When In4GaP5 in I-4 is calculated with PET-MAD-S 1.6+D3(BJ) (machine-learned potential) (remark: without LO-TO splitting), the highest optical phonon frequency at Γ is 354 cm⁻¹.
We ran rVV10 on Hf2SnS6 in P-31m, No. 162 (remark: without LO-TO splitting) and found that its highest optical phonon frequency at Γ is 320 cm⁻¹.
We ran MACE-MPA-0 (machine-learned potential) on MnIr2Al4 in R-3m, No. 166 (remark: without LO-TO splitting) and found that its highest optical phonon frequency at Γ is 349 cm⁻¹.
When HfRhCuZn in F-43m is calculated with PBEsol (remark: without LO-TO splitting), the highest optical phonon frequency at Γ is 183 cm⁻¹.
We ran SevenNet-l3i5 (machine-learned potential) on V2CS in R-3m (remark: without LO-TO splitting) and found that its highest optical phonon frequency at Γ is 648 cm⁻¹.
We ran PBEsol on MgPt2Al in I4/mmm (remark: without LO-TO splitting) and found that its highest optical phonon frequency at Γ is 351 cm⁻¹.
When NbAuAl in I4mm, No. 107 is calculated with PET-MAD-S 1.6 (machine-learned potential) (remark: without LO-TO splitting), the highest optical phonon frequency at Γ is 300 cm⁻¹.
When PdNi in C2/m is calculated with MEAM (force field) (remark: without LO-TO splitting), the highest optical phonon frequency at Γ is 245 cm⁻¹.
When MoRh5Ga4 in P4/mmm, No. 123 is calculated with PBEsol (remark: without LO-TO splitting), the highest optical phonon frequency at Γ is 242 cm⁻¹.
We ran SevenNet-0 (machine-learned potential) on RuRh3 in P4/mmm, No. 123 (remark: without LO-TO splitting) and found that its highest optical phonon frequency at Γ is 171 cm⁻¹.
We ran PBEsol on BaInSb in Pnma, No. 62 (remark: without LO-TO splitting) and found that its highest optical phonon frequency at Γ is 152 cm⁻¹.
When TaNb2C3 in P4/nmm, No. 129 is calculated with PET-OMAD-S (machine-learned potential) (remark: without LO-TO splitting), the highest optical phonon frequency at Γ is 624 cm⁻¹.
When Pt2GeSn in Pmmn, No. 59 is calculated with SevenNet-l3i5 (machine-learned potential) (remark: without LO-TO splitting), the highest optical phonon frequency at Γ is 199 cm⁻¹.
When Y3Pt2Si3 in Cmcm is calculated with MACE-MPA-0 (machine-learned potential) (remark: without LO-TO splitting), the highest optical phonon frequency at Γ is 320 cm⁻¹.
When SnGe7C2 in I-4m2, No. 119 is calculated with r2SCAN (remark: without LO-TO splitting), the highest optical phonon frequency at Γ is 513 cm⁻¹.
We ran SevenNet-l3i5 (machine-learned potential) on Ga3AlAs2Sb2 in Cm, No. 8 (remark: without LO-TO splitting) and found that its highest optical phonon frequency at Γ is 315 cm⁻¹.
We ran PET-OMat-S+D3(BJ) (machine-learned potential) on Cs2MoOBr5 in I4mm, No. 107 (remark: without LO-TO splitting) and found that its highest optical phonon frequency at Γ is 871 cm⁻¹.
We ran PET-MAD-S 1.6 (machine-learned potential) on Pd2CuIn in P3m1, No. 156 (remark: without LO-TO splitting) and found that its highest optical phonon frequency at Γ is 226 cm⁻¹.
When Hg2Zn3Se4Te in R3m is calculated with Stillinger-Weber (force field) (remark: without LO-TO splitting), the highest optical phonon frequency at Γ is 317 cm⁻¹.
When Ca2Ni3CuSi2 in P3m1 is calculated with PET-OMat-S (machine-learned potential) (remark: without LO-TO splitting), the highest optical phonon frequency at Γ is 367 cm⁻¹.
When FeCoPt2 in Cm is calculated with PBEsol (remark: without LO-TO splitting), the highest optical phonon frequency at Γ is 242 cm⁻¹.
We ran MACE-MPA-0+D3(BJ) (machine-learned potential) on In3Al2NP4 in Cm, No. 8 (remark: without LO-TO splitting) and found that its highest optical phonon frequency at Γ is 605 cm⁻¹.
We ran PBEsol on PbGe2F6 in C2/m, No. 12 (remark: without LO-TO splitting) and found that its highest optical phonon frequency at Γ is 517 cm⁻¹.
We ran SevenNet-l3i5 (machine-learned potential) on In5As2Sb3 in Cm, No. 8 (remark: without LO-TO splitting) and found that its highest optical phonon frequency at Γ is 192 cm⁻¹.
When Ta7V6 in R-3m, No. 166 is calculated with PBEsol (remark: without LO-TO splitting), the highest optical phonon frequency at Γ is 341 cm⁻¹.
When Zr3NbPd2 in P4/mmm is calculated with PBEsol (remark: without LO-TO splitting), the highest optical phonon frequency at Γ is 213 cm⁻¹.
When La3Pt4Ge2 in C2/m is calculated with MACE-MPA-0 (machine-learned potential) (remark: without LO-TO splitting), the highest optical phonon frequency at Γ is 201 cm⁻¹.
We ran PBEsol on MgCdSSe in Cm, No. 8 (remark: without LO-TO splitting) and found that its highest optical phonon frequency at Γ is 328 cm⁻¹.
When Co2PtNiCu4 in P3m1, No. 156 is calculated with PBEsol (remark: without LO-TO splitting), the highest optical phonon frequency at Γ is 282 cm⁻¹.
When CaAg2S2 in P-3m1, No. 164 is calculated with SevenNet-0 (machine-learned potential) (remark: without LO-TO splitting), the highest optical phonon frequency at Γ is 252 cm⁻¹.
We ran PBEsol on Ba2SnTe3 in C2/c, No. 15 (remark: without LO-TO splitting) and found that its highest optical phonon frequency at Γ is 117 cm⁻¹.
When FeIr3Ga2 in P4/mmm, No. 123 is calculated with PET-OMat-S (machine-learned potential) (remark: without LO-TO splitting), the highest optical phonon frequency at Γ is 257 cm⁻¹.